TiHfCN (P4/mmm), +2% biaxial strain in the (001) plane by PBEsol => DOS within ~0.2 eV of EF 0.316 states/eV per atom, average vF 6.349 10⁵ m/s
PbSi3C4 (Pmm2), on the lattice of SnSi3C4 by RPBE => theoretical bandgap energy 0.96 eV